When RhLiNaKH6 (F-43m) is calculated with RPA@r2SCAN (remark: doubtful: it includes the strain energy of another functional's geometry), the alloy formation enthalpy from the Fm-3m parent compounds Na2LiRhH6 and K2LiRhH6 is 15.43 meV per atom.